| Formula | Case | Theory | Spin-up minus spin-down electron count in the atom's Voronoi cell [electrons] |
|---|---|---|---|
| 4H-silicon carbide | complex of an Al dopant on a Si site and a vacancy on the C sublattice, 4H polytype, charge 0, spin 1/2, on the hexagonal site of C and the quasi-cubic site of Si, about Cs symmetry, nucleus: Si with 4 C at 1.88 Å, 3.01 Å from the atom with the most spin | r2SCAN on HSE06 geometries | 0.021 |